DFT results

CaYPd₂ (P4/mmm, no. 123) was studied in DFT (r2SCAN), where its real permittivity ε′ at 633 nm equals -9.5 and its imaginary relative permittivity (2nk) at 633 nm equals 7.7. Within DFT (r2SCAN), Sr₂Ag₃AuSn₄ (P4̄m2, no. 115) is found to have a real permittivity ε′ at 633 nm of -4.9 and an imaginary relative permittivity (2nk) at 633 nm of 8.2. Within DFT (r2SCAN), Ba₃CaTe₂O₉ (P3̄m1, no. 164) is found to have a real permittivity ε′ at 633 nm of 1.5 and an imaginary relative permittivity (2nk) at 633 nm of 1.4. Within DFT (r2SCAN), Pt₆GaSn (I4̄2m, no. 121) is found to have a real permittivity ε′ at 633 nm of 14 and an imaginary relative permittivity (2nk) at 633 nm of 45. Within DFT (r2SCAN), CoNiSi4 (R-3m) is found to have a real permittivity ε′ at 633 nm of 6.7 and an imaginary relative permittivity (2nk) at 633 nm of 6.9. ZnP₃ (Pmmn, no. 59) was studied in DFT (r2SCAN), where its real permittivity ε′ at 633 nm equals 7.4 and its imaginary relative permittivity (2nk) at 633 nm equals 1.7. Hf3ZrRh2 (P4/mmm) was studied in DFT (r2SCAN), where its real permittivity ε′ at 633 nm equals -7.0 and its imaginary relative permittivity (2nk) at 633 nm equals 19. Within DFT (r2SCAN), Nb₂CrRu (P4/mmm, no. 123) is found to have a real permittivity ε′ at 633 nm of -3.4 and an imaginary relative permittivity (2nk) at 633 nm of 38. Ti₂WCu (Fm3̄m, no. 225) was studied in DFT (r2SCAN), where its real permittivity ε′ at 633 nm equals -7.1 and its imaginary relative permittivity (2nk) at 633 nm equals 32. La₆Pt₂AsSe₃ (C2/m, no. 12) was studied in r2SCAN+rVV10, where its real permittivity ε′ at 633 nm equals 4.1 and its imaginary relative permittivity (2nk) at 633 nm equals 3.3. Hf₂NiAl₃ (P6₃/mmc, no. 194) was studied in DFT (r2SCAN), where its real permittivity ε′ at 633 nm equals 5.3 and its imaginary relative permittivity (2nk) at 633 nm equals 21. Within DFT (r2SCAN), BaMgCu₂ (P6₃/mmc, no. 194) is found to have a real permittivity ε′ at 633 nm of -9.2 and an imaginary relative permittivity (2nk) at 633 nm of 8.8. HgZnO₂ (I4̄2d, no. 122) was studied in DFT (r2SCAN), where its real permittivity ε′ at 633 nm equals 4.3 and its imaginary relative permittivity (2nk) at 633 nm equals 2.8. Sc5Ru6Sb (Immm) was studied in DFT (r2SCAN), where its real permittivity ε′ at 633 nm equals 8.1 and its imaginary relative permittivity (2nk) at 633 nm equals 14. BaYSn₃ (Cmcm, no. 63) was studied in DFT (r2SCAN), where its real permittivity ε′ at 633 nm equals 3.3 and its imaginary relative permittivity (2nk) at 633 nm equals 14. Ag6Au2Ga (C2/m) was studied in DFT (r2SCAN), where its real permittivity ε′ at 633 nm equals -15 and its imaginary relative permittivity (2nk) at 633 nm equals 8.1. Within DFT (r2SCAN), Mg2Pd3Sn (Cmmm) is found to have a real permittivity ε′ at 633 nm of -6.5 and an imaginary relative permittivity (2nk) at 633 nm of 6.2. Within DFT (r2SCAN), MgAl₅S₈ (F4̄3m, no. 216) is found to have a real permittivity ε′ at 633 nm of 2.9 and an imaginary relative permittivity (2nk) at 633 nm of 0.18. Sc₂MgPt₄Ga (R3̄m, no. 166) was studied in DFT (r2SCAN), where its real permittivity ε′ at 633 nm equals -9.2 and its imaginary relative permittivity (2nk) at 633 nm equals 5.0. Within DFT (r2SCAN), Sc₄Ir₇Si₆ (Im3̄m, no. 229) is found to have a real permittivity ε′ at 633 nm of 23 and an imaginary relative permittivity (2nk) at 633 nm of 12. Tl₃(SeH)₄ (P1̄, no. 2) was studied in r2SCAN+rVV10, where its real permittivity ε′ at 633 nm equals 3.6 and its imaginary relative permittivity (2nk) at 633 nm equals 2.3. Zr₂FeCu (P4/mmm, no. 123) was studied in DFT (r2SCAN), where its real permittivity ε′ at 633 nm equals 0.65 and its imaginary relative permittivity (2nk) at 633 nm equals 15. MgAuIn (P6̄2m, no. 189) was studied in DFT (r2SCAN), where its real permittivity ε′ at 633 nm equals -20 and its imaginary relative permittivity (2nk) at 633 nm equals 16. IrBi₄ (I4₁/a, no. 88) was studied in r2SCAN+rVV10, where its real permittivity ε′ at 633 nm equals -1.8 and its imaginary relative permittivity (2nk) at 633 nm equals 21.